Computed values

Compound	System	Functional	Remark	Areal density of contacts between oxygen in the film and iridium in the electrode [per nm²]	Minimum distance between O in the film and Ir in the electrode [angstrom]	Mean contact distance d(O_film–Ir_electrode) [angstrom]	Areal density of contacts between hafnium in the film and iridium in the electrode [per nm²]	Minimum distance between Hf in the film and Ir in the electrode [angstrom]	Mean contact distance d(Hf_film–Ir_electrode) [angstrom]
a shorted capacitor of polar (Pca21) Hf0.5Zr0.5O2 (111) between Ir(111) electrodes	6 cation planes thick, ordered alloy, fcc Ir strained to fit the film, abrupt single-domain model, polarization counted from cubic fluorite, with 1/2 O added and 1/2 H added for each outermost cation at its top interface, polarized toward the top interface, at the interface that the polarization points away from	r2SCAN+rVV10	not checked against measurements	8.8	1.98	2.14	15.5	3.02	3.46